{"compound": "InGaZnO4 with an amorphous structure", "system": "Ga atom (with a share of the trapped electrons; neighbours O at 1.81, 1.83 and 1.96 Å; nearest metal Ga at 2.60 Å; 1.56 Å from the defect) at an O vacancy (charge 0; the missing O was bonded to 2 Ga and 1 Zn; nearest metals Ga at 1.6 Å, Ga at 1.6 Å, Zn at 2.0 Å, Zn at 3.8 Å and In at 3.8 Å)", "method": "LAK on r²SCAN geometries", "remark": "such values missed their lab check; a learned potential made the glass", "quadrupole coupling C_Q of ⁷¹Ga [MHz]": 25.7, "field-gradient asymmetry η": 0.35}
{"compound": "Si(001)-(2×1):H surface with SB steps of the nonrebonded type, bare only at the reaction site", "system": "reaction SiH3CH3(g) → SiH2CH3* + H* (dissociative adsorption) at two neighbouring atoms of a step's edge (bare Si and bare Si), A = 4.73 nm² per surface cell", "method": "transition-state theory on HSE06-D3(BJ)//r²SCAN+rVV10", "remark": "r2SCAN+rVV10 missed its lab check on barriers; a spin crossing wasn't calculated", "log10 of the rate of crossing the barrier in s⁻¹ (from the gas at 1 Torr, per free site, 400 °C)": 3.4, "log10 of the rate of crossing the barrier in s⁻¹ (from the gas at 1 Torr, per free site, 600 °C)": 3.0, "log10 of the rate of crossing the barrier in s⁻¹ (from the gas at 1 Torr, per free site, 800 °C)": 2.9, "log10 of the rate of crossing the barrier in s⁻¹ (from the gas at 1 Torr, per free site, 1000 °C)": 2.8, "log10 of the rate constant of crossing the barrier in s⁻¹ (from the adsorbed state, 400 °C)": 11.2, "log10 of the rate constant of crossing the barrier in s⁻¹ (from the adsorbed state, 600 °C)": 11.4}
{"compound": "In2O3 with an amorphous structure", "system": "In atom (with a share of the trapped electrons; neighbours O at 2.16, 2.20, 2.27 and 2.33 Å; nearest metal In at 2.85 Å; 4.42 Å from the defect) at interstitial H (charge -1; as a hydroxyl; nearest metals In at 2.2 Å, In at 2.4 Å, In at 2.5 Å, In at 3.0 Å and In at 3.4 Å)", "method": "r2SCAN", "remark": "not checked against measurements; a learned potential made the glass; it may ionize in a larger cell; metals trap two of the electrons, and in HSE06 such forms are almost never as stable as charge +1; without the cell's charged background, about 0.2 eV higher per unit of positive charge; with the core hole its sign may differ", "initial-state In 1s binding-energy shift (relative to its element's mean in the defect-free film) [eV]": 0.26, "initial-state In 1s binding-energy shift (relative to the same atom without the defect) [eV]": -0.04}
{"compound": "Si dangling bond back-bonded to three C atoms near the interface of SiO2 on the polar (0001) and (000-1) faces of 4H-SiC", "system": "0.8 Å into the 4H-SiC from interface 1, the Si face, (0001), of 4H-SiC against SiO2, total charge 0, reaction: Si-H → bare Si + H in a nearby bond", "method": "RPBE", "remark": "one path at one site in one model; the bonds that change differ from those named; a lower spin state wasn't relaxed; the same calculation in HSE06 missed its lab check", "energy of the transition state relative to the neutral passivated site alone [eV]": 3.92}
{"compound": "amorphous SiO2 with 4.1 OH per nm²", "system": "reaction Ru(chd)(CO)3 → Ru(chd)(CO)2* + CO (Ru(chd)(CO)3 = tricarbonyl(1,3-cyclohexadiene)ruthenium) at a full inhibitor layer of acetic acid (bound by AcOH + OH* → C2H3O2* + H2O; 3.4 per nm²), less one molecule per cell,, 1.45 nm² cell, gas at 10 Pa", "method": "transition-state theory on optB88-vdW//r²SCAN+rVV10", "remark": "not checked against measurements; one patch of a glass that a learned potential made; the slab has a lower form; with estimated vibrations", "Arrhenius activation energy of the reaction from the adsorbed state (250 °C) [eV]": 1.45, "log10 of the rate constant of the reaction from the adsorbed state in s⁻¹ (250 °C)": 0.3, "log10 of the reverse rate constant in s⁻¹ (250 °C)": 11.7, "Arrhenius activation energy of desorption of the gaseous product (250 °C) [eV]": 0.16, "log10 of the rate constant of desorption of the gaseous product in s⁻¹ (250 °C)": 11.9, "log10 of the reaction probability per collision (250 °C)": -10.7}
{"compound": "Co adatom on Si-terminated fluorite CoSi2(311)", "system": "unreconstructed, termination with the lowest surface energy", "method": "r²SCAN + transition-state theory with r²SCAN vibrations", "remark": "this method missed its lab check on pure metals' adatoms; its lowest form is Si vacancy plus Si adatom plus Co adatom; the vibrations may not be converged with the k-points; a lower path may exist; the vibrations' electronic state is unsure; this ideal face wouldn't be stable in equilibrium", "log10 of the defect's own diffusion coefficient in cm²/s at 300 °C (across [0-11])": -16.5, "log10 of the surface mass-transport diffusivity δD in cm³/s at 100 °C (across [0-11], stoichiometric crystal)": -41.2, "log10 of the surface mass-transport diffusivity δD in cm³/s at 300 °C (across [0-11], stoichiometric crystal)": -30.4, "log10 of the surface mass-transport diffusivity δD in cm³/s at 400 °C (across [0-11], stoichiometric crystal)": -27.4}
{"compound": "rhodium monosilicide", "space_group": "Pnma", "system": "freestanding NW (wire axis ∥ [010], D = 1.06 nm), Rh10Si10 per period, 20 atoms in total", "method": "RPBE on rescaled r²SCAN geometries", "remark": "not checked against measurements; partly reconstructed from the ideal cut", "excess energy over the bulk crystal (0 K) [eV/atom]": 0.631, "excess energy per nominal surface area (0 K) [J/m²]": 1.92}
{"compound": "initially unpassivated palladium (110) surface with chlorine adsorbed to an areal density of 18.7 atoms/nm²", "system": "removal of one surface atom as PdCl2(g), surface area of 0.86 nm² per cell", "method": "RPBE//r²SCAN+rVV10", "remark": "not checked against measurements; a rebuilt layer, which a real surface needn't reach; an upper bound; its electronic state is in doubt; r2SCAN+rVV10's magnetism here may be an artefact", "removal energy (at the easiest site found, with any ligands taken from the surface) [eV]": 2.29}
{"compound": "hydroxylated m-ZrO2(-111) (4.5 μ-OH per nm²)", "system": "band of the Si-O stretch of O bonded to Si and two Zr (mixed with the skeletal bend at Si bonded to three C and O; one mode per cell) at the reacting site after the step O-H* + SiMe3(NMe2) → O-SiMe3* + HNMe2, in-plane cell area of 1.3 nm²", "method": "r²SCAN+rVV10", "remark": "such values missed their lab check in r2SCAN+rVV10; the product may have lower forms", "harmonic wavenumber [cm-1]": 903, "harmonic wavenumber with D in place of H [cm-1]": 888}
{"compound": "metal–ferroelectric–metal stack (P4mm BaTiO3 (001) film, RuO2 (110) electrodes with O termination, short-circuited)", "system": "11 cation planes thick, ending in TiO2, rutile RuO2 strained to fit the film, abrupt single-domain model", "method": "r²SCAN+rVV10", "remark": "not checked against measurements; sensitive to spin", "electric displacement field in the film's middle [μC/cm²]": 19.6}
{"compound": "electron-impact ion-pair formation from gas-phase Au(N2) giving N2⁺ + Au⁻", "method": "CCSD(T)//ωB97X-D3(BJ)", "remark": "not checked against measurements", "thermochemical threshold energy at 0 K [eV]": 13.29}
{"compound": "CH3CNHCH2 on Ir(111)", "method": "optB88-vdW//rev-vdW-DF2", "remark": "the same calculation in rev-vdW-DF2 missed its lab check", "formation energy (against CH4(g), NH3(g) and H2(g)) [eV]": 1.67}
{"compound": "hydroxylated wurtzite ZnO(0001), with 5.6 bridging OH per nm²", "system": "reaction O-H* + O-GaEt2* → (O)2GaEt* + C2H6 (later ligand exchange; following O-H* + GaEt3 → O-GaEt2* + C2H6; the grafted Ga is bonded to one O and one OH of the surface), 1.08 nm² cell", "method": "transition-state theory on HSE06-D3(BJ)//r²SCAN+rVV10", "remark": "r2SCAN+rVV10 missed its lab check on barriers; may be largely strain; the polar slab has an unscreened field", "log10 of the rate constant of crossing the barrier in s⁻¹ (100 °C)": -4.3, "log10 of the rate constant of crossing the barrier in s⁻¹ (200 °C)": -0.7, "log10 of the rate constant of crossing the barrier in s⁻¹ (300 °C)": 1.7, "log10 of the rate constant of crossing the barrier in s⁻¹ (400 °C)": 3.3}
{"compound": "O impurity at the coincidence-matched Ir(111)/Ta(110) (bcc) heterointerface", "system": "interfacial solute density of one atom per 0.77 nm², 6:5 surface cells in coincidence at 19.5°, tantalum layer strained by 0.8% and -1.3%", "method": "PBEsol", "remark": "the same calculation in r2SCAN missed its lab check; an idealized interface, with no sites tried inside the Ta; the conductor would break within itself first", "Rice-Wang change in the work of separation per solute atom (negative if embrittling) (solute on the Ta fracture surface) [eV]": -1.45}
{"compound": "molybdenum", "space_group": "Im-3m", "system": "N adatom on the (110) surface, N adsorbed in the middle of the terrace on unreconstructed vicinal (5 4 -1), binding to 3 terrace Mo, 11.5 Å wide terraces, one N every 8.1 Å along the [1-11] step direction", "method": "PBEsol", "remark": "converged only to about 0.04 eV", "change in the work function from the clean surface's [eV]": 0.08}
{"compound": "MoF5 adspecies on the Si termination of Mo5Si3(110)", "method": "rev-vdW-DF2", "remark": "this method missed its lab check on binding energies; some starts fell apart, so it may be short-lived", "harmonic free energy of adsorption at 10 Pa (200 °C) [eV]": -1.09, "harmonic free energy of adsorption at 10 Pa (300 °C) [eV]": -0.78, "harmonic free energy of adsorption at 10 Pa (400 °C) [eV]": -0.48}
{"compound": "NbO2⁺ formation from gas-phase NbO2Cl (e⁻ + NbO2Cl → NbO2⁺ + Cl + 2e⁻)", "method": "CCSD(T)//ωB97X-D3(BJ)", "remark": "not checked against measurements; some of this molecule's thresholds have a large triples correction", "thermochemical threshold energy at 0 K [eV]": 12.46}
{"compound": "the reaction Rh(C2H4)2(Cp)* → Rh(cyclo[CCHCHCHCH])(C2H4)2* + H* on Rh(111) precovered with 10.2 O per nm²", "system": "1.57 nm² cell", "method": "RPBE//rev-vdW-DF2", "remark": "includes a transfer of charge that depends on the cell, and is probably overstated; the reactant is unbound in this method, so this means little", "activation barrier from the adsorbed reactant [eV]": 0.92}
{"compound": "gaseous Si(CH3)3(OOSi(OSiH3)3)", "method": "ωB97X-D3(BJ)", "dipole moment [D]": 2.54}
{"compound": "amorphous HfO2 with 6.7×10¹⁴ OH/cm²", "system": "reaction C2H5O* + H* → EtOH at a full inhibitor layer of ethanol (bound by EtOH + OH* → C2H5O* + H2O; 5.9 per nm²), A = 1.19 nm² per cell", "method": "transition-state theory on ωB97M-V//r²SCAN+rVV10", "remark": "r2SCAN+rVV10 missed its lab check on layers' densities and losses; one patch of a glass that a learned potential made", "Arrhenius activation energy of the forward reaction (250 °C) [eV]": 0.55, "log10 of the rate constant of the forward reaction in s⁻¹ (250 °C)": 8.4, "log10 of the reverse rate constant in s⁻¹ (250 °C)": 9.4, "Arrhenius activation energy of desorption of the gaseous product (250 °C) [eV]": 0.85, "log10 of the rate constant of desorption of the gaseous product in s⁻¹ (250 °C)": 9.1}
{"compound": "reaction CH* → C* + H* on N-terminated ε-TaN(10-11)", "method": "harmonic transition-state theory on rev-vdW-DF2", "remark": "this method missed its lab check on barriers", "log10 of the forward rate constant in s⁻¹ (200 °C)": -5.9, "log10 of the forward rate constant in s⁻¹ (300 °C)": -2.5, "log10 of the forward rate constant in s⁻¹ (400 °C)": -0.2, "log10 of the backward rate constant in s⁻¹ (300 °C, per site at unit coverages)": 1.9}
{"compound": "Cl⁻ + IrF⁺ ion-pair channel of gas-phase IrFCl under electron impact", "method": "r²SCAN-D4//ωB97X-D3(BJ)", "remark": "not checked against measurements", "thermochemical threshold energy at 0 K [eV]": 10.19}
{"compound": "4H-SiC(0001) surface with one OH bonded to each topmost Si atom", "system": "N atom (in C6H18HfN3; bonded to 2 C and Hf; accepting an H bond from O; one of 3 alike) of the adsorbed product of the step O-H* + Hf(NMe2)4 → O-Hf(NMe2)3* + HNMe2, adsorption density 1.02 nm⁻²", "method": "r²SCAN ΔSCF on r²SCAN+rVV10 geometries", "remark": "not checked against measurements; an idealized termination; the product may have lower forms", "core-level N 1s binding-energy shift (relative to N bonded to 2 C and Hf in gaseous Hf(NMe2)4) [eV]": -0.68, "initial-state part of the N 1s shift (relative to N bonded to 2 C and Hf in gaseous Hf(NMe2)4) [eV]": 0.37, "final-state (screening) part of the N 1s shift (relative to N bonded to 2 C and Hf in gaseous Hf(NMe2)4) [eV]": -1.05}
{"compound": "non-crystalline In-Ga oxide of metal composition In:Ga = 1:1", "system": "In atom (neighbours O at 2.11, 2.17, 2.20, 2.22, 2.22 and 2.22 Å; nearest metal Ga at 3.02 Å; 5.08 Å from the defect) at an O vacancy (charge +1; the missing O was bonded to 1 In and 2 Ga; nearest metals Ga at 1.8 Å, Ga at 1.9 Å, In at 2.3 Å, In at 3.5 Å and Ga at 3.6 Å)", "method": "LAK on r²SCAN geometries", "remark": "not checked against measurements; a learned potential made the glass; the isotropic part lacks core polarization; this form is never the stable one in HSE06", "isotropic ¹¹⁵In hyperfine coupling [MHz]": 43.9, "principal ¹¹⁵In hyperfine value (smallest in size) [MHz]": 41.7, "principal ¹¹⁵In hyperfine value (middle in size) [MHz]": 41.8, "principal ¹¹⁵In hyperfine value (largest in size) [MHz]": 48.3}